Calculated properties

| formula | system | theory | Hirshfeld charge on N [e] | Hirshfeld charge on O [e] | Hirshfeld charge on Cl [e] | N Hirshfeld spin population | O Hirshfeld spin population | Cl Hirshfeld spin population |
|---|---|---|---|---|---|---|---|---|
| gaseous ClNO⁺ | doublet, in loosely held pieces, cation of: nitrosyl chloride | ωB97X-D3(BJ) | 0.46 | 0.35 | 0.19 | 0.00 | -0.01 | 1.02 |